Calculations on FeCu2Al7 (P4/mnc, No. 128) with r2SCAN meta-GGA yield a real part of the dielectric function at 633 nm of 8.3 and an imaginary part of the dielectric constant at a wavelength of 633 nm of 37.
Calculations on LaAg3Zn (I4mm, No. 107) with r2SCAN meta-GGA yield a real part of the dielectric function at 633 nm of -12 and an imaginary part of the dielectric constant at a wavelength of 633 nm of 11.
With r2SCAN+rVV10, we obtain for SrCaNi3 (P3m1, No. 156) a real part of the dielectric function at 633 nm of -5.6 and an imaginary part of the dielectric constant at a wavelength of 633 nm of 8.9.
Calculations on Pd2AuIn (Fm-3m, No. 225) with r2SCAN meta-GGA yield a real part of the dielectric function at 633 nm of -6.6 and an imaginary part of the dielectric constant at a wavelength of 633 nm of 9.9.
With r2SCAN meta-GGA, we obtain for In3Ga (Pmmn) a real part of the dielectric function at 633 nm of -39 and an imaginary part of the dielectric constant at a wavelength of 633 nm of 23.
With r2SCAN meta-GGA, we obtain for Ca2Zn5Ge3 (P-4m2, No. 115) a real part of the dielectric function at 633 nm of -4.7 and an imaginary part of the dielectric constant at a wavelength of 633 nm of 29.
Calculations on ordered LaMg0.5Zn1.5Ge2 (P-4m2, No. 115) with r2SCAN meta-GGA yield a real part of the dielectric function at 633 nm of 5.3 and an imaginary part of the dielectric constant at a wavelength of 633 nm of 25.
Calculations on Y3Ag2Al4 (C2/m, No. 12) with r2SCAN meta-GGA yield a real part of the dielectric function at 633 nm of -3.6 and an imaginary part of the dielectric constant at a wavelength of 633 nm of 14.
Calculations on RhPd2Ga3 (P4/mmm, No. 123) with r2SCAN meta-GGA yield a real part of the dielectric function at 633 nm of -5.8 and an imaginary part of the dielectric constant at a wavelength of 633 nm of 11.
With r2SCAN meta-GGA, we obtain for YbNiGa2 (Cmcm, No. 63) a real part of the dielectric function at 633 nm of -2.2 and an imaginary part of the dielectric constant at a wavelength of 633 nm of 15.
Calculations on Ca2AuZn (P21/m, No. 11) with r2SCAN meta-GGA yield a real part of the dielectric function at 633 nm of -10 and an imaginary part of the dielectric constant at a wavelength of 633 nm of 7.2.
With r2SCAN meta-GGA, we obtain for TiGaAl2 (I4/mmm) a real part of the dielectric function at 633 nm of 16 and an imaginary part of the dielectric constant at a wavelength of 633 nm of 21.
Calculations on La2IrAuZn4 (Amm2) with r2SCAN meta-GGA yield a real part of the dielectric function at 633 nm of -2.0 and an imaginary part of the dielectric constant at a wavelength of 633 nm of 23.
With r2SCAN meta-GGA, we obtain for ordered Ba0.5Ca0.5Si (Pmc21, No. 26) a real part of the dielectric function at 633 nm of 9.6 and an imaginary part of the dielectric constant at a wavelength of 633 nm of 14.
Calculations on YCd2 (P6/mmm, No. 191) with r2SCAN meta-GGA yield a real part of the dielectric function at 633 nm of -6.4 and an imaginary part of the dielectric constant at a wavelength of 633 nm of 11.
With r2SCAN meta-GGA, we obtain for Y3Pt7Cu2 (R-3m, No. 166) a real part of the dielectric function at 633 nm of -1.5 and an imaginary part of the dielectric constant at a wavelength of 633 nm of 22.